Calculated properties

compound & symmetry & functional & formation enthalpy [eV atom⁻¹] \\
\hline
FrNiCoF$_6$ & Imma, no. 74 & r²SCAN+U & -2.46 \\
C$_{10}$H$_8$CoN$_{14}$ & C2/c, no. 15 & r²SCAN+rVV10 & 0.12 \\
Cr2FeNi9 & P4/mmm & DFT-r2SCAN & -0.03 \\
Pt2ZnGa3 & Pmc21 & DFT-r2SCAN & -0.55 \\